Calculated properties

Task: estimate the optB88-vdW//rev-vdW-DF2 result for 1,3-cyclohexadiene adsorbed on Ru(0001) (1.59 nm² cell, chd: 1,3-cyclohexadiene) (remark: not checked against measurements; lies above a mixture of thinner and denser layers in rev-vdW-DF2).
Answer: mean adsorption energy (per adsorbate, negative for favorable adsorption) at a surface density of 3.1 nm⁻² -1.54 eV